{"compound": "Sr2CrRuO6", "space_group": "R-3, #148", "method": "r2SCANh", "r2SCANh band gap [eV]": 1.65, "ΔE_g (smallest vertical gap minus band gap, r²SCANh) [eV]": 0.15}